Simulation summary

* theta-Al2O3 (C2/m, #12), Hf–vacancy complex (Hf_Al–V_Al), charge -1, spin 1/2, on the Al site with 4 O at a mean 1.77 Å and the Al site with 6 O at a mean 1.93 Å, about Cs symmetry, nucleus: Al with 6 O at 1.80 to 2.08 Å, part of the defect, 6.32 Å from the atom with the most spin: r²SCAN on HSE06 geometries (remark: the isotropic part lacks core polarization) isotropic hyperfine parameter a for ²⁷Al -0.15 MHz, axial part b of the aluminum-27 hyperfine interaction (A∥ = A_iso + 2b) 0.07 MHz
* w-AlN, Ti substituting for Al, charge -1, spin 1, about C3v symmetry, nucleus: Al with 4 N at 1.85 to 1.92 Å, 2.93 Å from the atom with the most spin, mean of 3 alike: r²SCAN on HSE06 geometries (remark: the isotropic part lacks core polarization) isotropic hyperfine parameter a for ²⁷Al 7.90 MHz, axial part b of the aluminum-27 hyperfine interaction (A∥ = A_iso + 2b) 0.34 MHz